First-principles data

Calculations on a Si monovacancy near the interface between Al2O3 and Si(001) (1.8 Å into the Si from interface 2, the lower (001) face of Si against Al2O3, at a site bonded to 4 Si) with HSE06 (remark: one site in one model; this method missed its lab check) yield an isotropic Si-29 hyperfine coupling of the atom with the most spin (charge state +1) of -248.7 MHz.
With HSE06, we obtain for an N vacancy with added O near the Si2N2O/Si(001) interface (0.2 Å into the Si from interface 1) (remark: one site in one model; this method missed its lab check) an isotropic Si-29 hyperfine coupling of the atom with the most spin (charge state 0) of -112.7 MHz.
With HSE06, we obtain for a Ge vacancy (V_Ge) near the interface of a coherent Si0.5Ge0.5 film on Si(001) (2.1 Å into the Si0.5Ge0.5 from interface 1, at a site bonded to 4 Si) (remark: one site in one model; this method missed its lab check) an isotropic Si-29 hyperfine coupling of the atom with the most spin (charge state -1) of -389.5 MHz.
Calculations on V_O + H near the interface of a-HfO2 on a-SiO2 (0.8 Å into the amorphous SiO2 from interface 1) with HSE06 (remark: one site in one model; this method missed its lab check) yield an isotropic Si-29 hyperfine coupling of the atom with the most spin (charge state 0) of -1370.4 MHz.
With HSE06, we obtain for a Si vacancy near the interface of HfSiO4 on Si(001) (8.6 Å into the Si from interface 1, the upper (001) face of Si against HfSiO4, at a site bonded to 4 Si) (remark: one site in one model; this method missed its lab check) an isotropic Si-29 hyperfine coupling of the atom with the most spin (charge state +1) of -265.7 MHz.
With HSE06, we obtain for a C dangling bond (backed by three Si, a C adatom over a second-layer C) with B in place of the C near the interface of SiO2 on the polar faces of 4H-SiC (0.4 Å into the amorphous SiO2 from interface 1, the Si face, (0001), of 4H-SiC against SiO2) (remark: one site in one model; this method missed its lab check) an isotropic Si-29 hyperfine coupling of the atom with the most spin (charge state +1) of -66.5 MHz.
With HSE06, we obtain for an O vacancy with added H near the interface of amorphous Al2O3 on amorphous SiO2 (0.5 Å into the amorphous SiO2 from interface 1) (remark: one site in one model; the defect moves or rebonds away from this site; this method missed its lab check) an isotropic Si-29 hyperfine coupling of the atom with the most spin (charge state 0) of -834.1 MHz.
With HSE06, we obtain for H_i near the Al2SiO5/GaN(0001) interface (5.0 Å into the amorphous Al2SiO5 from interface 1, the Ga face, (0001), of GaN against Al2SiO5, bonded to 1 O at charge +1, bonded to 1 Si at charge -1) (remark: one site in one model; the H stays a proton, with its electrons on the stack's own atoms; this method missed its lab check) an isotropic Si-29 hyperfine coupling of the atom with the most spin (charge state 0) of -464.9 MHz.
Calculations on interstitial H near the interface of SiO2 on Si(001) (model 2) (1.3 Å into the Si from interface 1, bonded to 2 Si at charge +1, bonded to 1 Si at charge -1) with HSE06 (remark: one site in one model; this method missed its lab check) yield an isotropic Si-29 hyperfine coupling of the atom with the most spin (charge state 0) of -187.6 MHz.
With HSE06, we obtain for an O vacancy with added H near the Si4O5N2/Si(001) interface (1.5 Å into the amorphous Si4O5N2 from interface 1) (remark: one site in one model; the passivant doesn't stay bonded at the defect; its rebonding leaves an atom further out short of a bond; this method missed its lab check) an isotropic Si-29 hyperfine coupling of the atom with the most spin (charge state 0) of -200.2 MHz.
Calculations on a Si vacancy with added H near the interface of Si3N4 on Si(001) (3.8 Å into the Si from interface 1) with HSE06 (remark: one site in one model; this method missed its lab check) yield an isotropic Si-29 hyperfine coupling of the atom with the most spin (charge state 0) of -290.4 MHz.
Calculations on an O vacancy near the interface of an amorphous SiO2 layer on a MoS2 monolayer (3.5 Å into the amorphous SiO2 from interface 2, at a site bonded to 2 Si) with HSE06+D3(BJ) (remark: one site in one model; this method missed its lab check) yield an isotropic Si-29 hyperfine coupling of the atom with the most spin (charge state +1) of -1293.0 MHz.
With HSE06, we obtain for interstitial H near the interface of ZrO2/SiO2 on Si(001) (0.7 Å into the amorphous SiO2 from interface 2, the first interface of SiO2 with ZrO2, bonded to 1 O at charge +1, bonded to 1 Zr at charge -1) (remark: one site in one model; the H stays a proton, with its electrons on the stack's own atoms; this method missed its lab check) an isotropic Si-29 hyperfine coupling of the atom with the most spin (charge state 0) of -782.5 MHz.
With HSE06, we obtain for an O vacancy with added H near the interface of SiO2 on the polar faces of GaN (1.4 Å into the amorphous SiO2 from interface 2, the N face, (000-1), of GaN against SiO2) (remark: one site in one model; this method missed its lab check) an isotropic Si-29 hyperfine coupling of the atom with the most spin (charge state 0) of -678.5 MHz.
Calculations on an N vacancy near the interface of amorphous Al2O3 on amorphous Si3N4 (3.1 Å into the amorphous Si3N4 from interface 2, at a site bonded to 3 Si) with HSE06 (remark: one site in one model; this method missed its lab check) yield an isotropic Si-29 hyperfine coupling of the atom with the most spin (charge state 0) of -503.8 MHz.
With HSE06, we obtain for a Si monovacancy in the vicinity of the Si0.75Ge0.25(001)/SiO2 interface with Si0.75Ge0.25 biaxially strained to the Si lattice parameter (0.9 Å into the Si0.75Ge0.25 from interface 1, at a site bonded to 2 O + 2 Si) (remark: one site in one model; the defect moves or rebonds away from this site; this method missed its lab check) an isotropic Si-29 hyperfine coupling of the atom with the most spin (charge state -1) of -446.7 MHz.
Calculations on Si on Hf's site near the interface of Hf0.5Zr0.5O2/SiO2 on Si(001) (0.8 Å into the amorphous SiO2 from interface 2, the first interface of SiO2 with Hf0.5Zr0.5O2, at a site bonded to 5 O) with HSE06 (remark: one site in one model; this method missed its lab check) yield an isotropic Si-29 hyperfine coupling of the atom with the most spin (charge state -1) of -1539.4 MHz.